Calculated properties

| Compound | System | Method | Remark | Result |
|---|---|---|---|---|
| H2O2 on Si0.5Ge0.5(100)-(2×1):Cl, one Cl on every dimer atom | associative (non-dissociative) adsorption at 0.82 nm⁻² | ωB97M-V//r²SCAN+rVV10 | not checked against measurements; one random arrangement of the alloy; at best metastable, as a reacted form is lower in r2SCAN+rVV10 | energy of adsorption, negative when adsorption is favorable -0.47 eV |
| (benzene)(1,3-cyclohexadiene)ruthenium adsorbed on 4H-SiC(0001), with one OH on each top Si atom | associative (non-dissociative) adsorption at 1.02 nm⁻² | r²SCAN+rVV10 | not checked against measurements; an idealized termination | energy of adsorption, negative when adsorption is favorable -0.62 eV |
| Si(nPr)Cl3 adsorbed on dried amorphous SiO2, with strained, exposed Si and 1.4 free OH per nm² | associative (non-dissociative) adsorption at 0.69 nm⁻² | HSE06-D3//r²SCAN+rVV10 | the same calculation in r2SCAN+rVV10 missed its lab check; one small patch, and a learned potential made the glass; the surface is metastable, as it has a lower form; at best metastable, as a reacted form is lower in r2SCAN+rVV10 | energy of adsorption, negative when adsorption is favorable -0.94 eV |
| HfCp2Cl2 adsorbed on bare monoclinic WO3(001) | associative (non-dissociative) adsorption at 0.92 nm⁻² | r²SCAN+rVV10 | not checked against measurements; at best metastable, as a reacted form is lower in r2SCAN+rVV10 | energy of adsorption, negative when adsorption is favorable -1.14 eV |
| SiCl4 adsorbed on W(110) | - | RPBE//rev-vdW-DF2 | the same calculation in rev-vdW-DF2 missed its lab check | Ead (negative = bound) 0.61 eV; formation energy w.r.t. HCl(g) + SiH4(g) + H2(g) -2.14 eV |
| RuO3 on I-precovered Ru(0001) (5.9 I/nm²) | periodic surface cell of 1.02 square nanometres | rev-vdW-DF2 | this method missed its lab check on clean surfaces | Ead (negative = bound) -2.90 eV; ΔE_ads relative to the clean surface (positive = weaker adsorption) 2.03 eV |
| CH3I bound to hydroxylated α-Al2O3(0001), areal density of bridging OH 15.3/nm² | associative (non-dissociative) adsorption at 0.73 nm⁻² | RPBE-D3//r²SCAN+rVV10 | not checked against measurements | energy of adsorption, negative when adsorption is favorable -0.45 eV |
| Al/Co-terminated CoAl(110) with adsorbed NO | - | optB88-vdW//rev-vdW-DF2 | the same calculation in rev-vdW-DF2 missed its lab check | Ead (negative = bound) -2.62 eV; formation energy w.r.t. NH3(g) + H2O(g) + H2(g) 1.47 eV |
| Al/Ni-terminated NiAl(110) with adsorbed NiCl2 | - | RPBE//rev-vdW-DF2 | the same calculation in rev-vdW-DF2 missed its lab check | Ead (negative = bound) -2.00 eV; E_form (ref. Ni(s), HCl(g), H2(g)) -1.04 eV |
| PH3 on a fluorinated rutile SnO2(110) slab with 4.7 terminal and 4.7 bridging F per square nanometre | associative (non-dissociative) adsorption at 0.78 nm⁻² | RPBE-D3//r²SCAN+rVV10 | not checked against measurements; depends on the slab's thickness; at best metastable, as a reacted form is lower in r2SCAN+rVV10 | energy of adsorption, negative when adsorption is favorable -0.38 eV |
| Mo(NMe2)4 adsorbed on bare α-MoO3(010) | associative (non-dissociative) adsorption at 0.77 nm⁻² | r²SCAN+rVV10 | not checked against measurements; electrons probably enter the slab's conduction band, so it's sensitive to the cell and method | energy of adsorption, negative when adsorption is favorable -2.83 eV |
| Mo(CO)6/fluorinated m-HfO2(-111) (18.3 F nm⁻²) | associative (non-dissociative) adsorption at 0.76 nm⁻² | RPA@PBEsol//r²SCAN+rVV10 | not checked against measurements; the surface is metastable, as it has a lower form; a bond of the surface opens | energy of adsorption, negative when adsorption is favorable -0.63 eV |